Computed values

A (11-20) slab of rhombohedral lead cadmium telluride (PbCdTe2) (R-3m, rhombohedral) (t_film = 4.4 Å) was studied in GGA-PBEsol, where its computed electronic band gap equals 0.98 eV.
Within GGA-PBEsol, Nb2CO (P-62m) is found to have an electronic DOS in a window of about ±0.4 eV centered on the Fermi energy of 0.228 states/eV per atom.
Within PET-OMAD-S (machine-learned potential), trigonal ordered Cd0.5Zn0.5S (P3m1, trigonal) is found to have an E_form of -0.70 eV per atom.
Within GGA-PBEsol, a (001) slab of orthorhombic hafnium titanium nitride (Hf2TiN3) (Immm, orthorhombic) (t_film = 9.4 Å) is found to have a surface energy γ of 3.08 J/m2.
Within SCAN, the (111) surface of Mg2OsH6 (Fm-3m) (11.5 Å film) (remark: doubtful: it includes the strain energy of another functional's geometry) is found to have a surface energy γ of 0.56 J/m2.
A (001) slab of wolframite InNbO4 (t_film = 10.3 Å) was studied in LAK (remark: doubtful: it includes the strain energy of another functional's geometry), where its surface energy γ equals 1.38 J/m2.
Substitutional P on the Si site (P_Si) (site 3 of 3) in 6H-SiC (P6_3mc, hexagonal) (1-in-24 replacement) was studied in GGA-PBEsol, where its length of lattice vector a equals 3.078 Å, its c-axis lattice parameter equals 15.07 Å, its ⟨dNN⟩ (dopant site, 4-fold coordination) equals 1.832 Å and its relative change in volume per atom equals -0.455 %.
hexagonal hafnium aluminum nitride (Hf4AlN3) (P6_3/mmc, hexagonal) was studied in r²SCAN, where its electronic DOS in a window of about ±0.4 eV centered on the Fermi energy equals 0.231 states/eV per atom.
Substitutional Sn on the In site (Sn_In) in a sheet of bismuth indium sulfide (BiInS3) (1-in-7 replacement) was studied in LDA, where its total spin moment per cell equals 1 μB and its highest spin magnetic moment among all atomic sites equals 0.222 μB.
Within MACE-MPA-0 (machine-learned potential), a neutral Ce monovacancy (V_Ce) in NaCl-type CeAs (32-atom supercell, As-rich conditions) is found to have a formation enthalpy of 1.15 eV.
Within r²SCAN, substitutional Au on the Pt site (Au_Pt) in half-Heusler ScPtSb (1-in-8 replacement) is found to have a computed widest gap in the density of states around EF of 0.645 eV and a computed highest occupied to lowest unoccupied eigenvalue gap of 0.000 eV.
MoO3-II was studied in r²SCAN, where its orientationally averaged effective hole mass (harmonic average) equals 1.718 m0.
A (11-20) slab of rhombohedral lead cadmium sulfide (Pb3CdS4) (R-3m, rhombohedral) (t_film = 10.2 Å) was studied in HSE, where its E_vac − E_CBM equals 3.87 eV.
Within PBE+D3(BJ), tetragonal ordered Ga0.6Al0.4Sb (I-4m2, tetragonal) (remark: doubtful: it includes the strain energy of another functional's geometry) is found to have an E_form of -0.10 eV per atom.
Within PBE+D3(BJ), a 2D slab of rhombohedral MgNSe3 (R-3, rhombohedral) (1-layer-thick film) is found to have an E_form of 0.03 eV per atom.
monoclinic GeSSe (Pc, monoclinic) was studied in PET-OMAD-S+D3(BJ) (machine-learned potential), where its E_form equals -0.31 eV per atom.
Within GGA-PBEsol, a (11-20) slab of hexagonal tungsten molybdenum nitride (WMo2N3) (P-6m2, hexagonal) (t_film = 7.1 Å) is found to have a surface energy γ of 2.27 J/m2.
Within GGA-PBEsol, a (110) slab of Heusler Co2MnGa (Fm-3m, cubic) (t_film = 4.0 Å) is found to have an E_vac − EF of 4.60 eV.
Within LDA, monoclinic indium gallium scandium nitride (InGaScN3) (P2_1, monoclinic) is found to have a calculated density of 5.684 g/cm3, an average nearest-neighbour interatomic distance of 1.991 Å, a length of lattice vector a of 5.862 Å, a unit-cell parameter b of 5.312 Å, a c-axis lattice parameter of 5.874 Å and an interaxial angle β in the conventional cell of 119.9 °.
Within PET-MAD-S 1.6 (machine-learned potential), MoReS2Se2 (Cm) (remark: doubtful: it includes the strain energy of another functional's geometry) is found to have an E_form of -0.56 eV per atom.
monoclinic intermetallic SnAu2Ag4In5 (Cm, monoclinic) was studied in GGA-PBEsol, where its E_form equals -0.04 eV per atom.
Substitutional O on the N site (O_N) (next to 3 In and 3 Ti) in trigonal titanium indium nitride (Ti2InN3) (P-3m1, trigonal) (1-in-12 replacement) was studied in GGA-PBEsol, where its substitution energy equals -2.16 eV.
Within LDA, a (11-20) slab of trigonal GaAlB2N4 (P3m1, trigonal) (t_film = 4.3 Å) is found to have an E_vac − E_VBM of 5.22 eV.
monoclinic intermetallic TaTiAl8 (P2/m, monoclinic) was studied in GGA-PBE, where its bulk modulus K equals 98 GPa.